Simulation summary

ωB97X-D3(BJ) run on the transition state of the gas-phase protolysis W((CH3)3CN)2(N(CH3)2)2 + CH3OH → W((CH3)3CN)2(N(CH3)2)(CH3O) + HN(CH3)2, singlet path finished: breaking W–N bond length = 2.16 Å, Mayer bond order of the breaking W–N bond = 0.67, breaking H–O bond length = 1.11 Å, Mayer bond order of the breaking H–O bond = 0.64, bond-forming W···O distance = 2.30 Å, Mayer bond order of the forming W-O bond = 0.37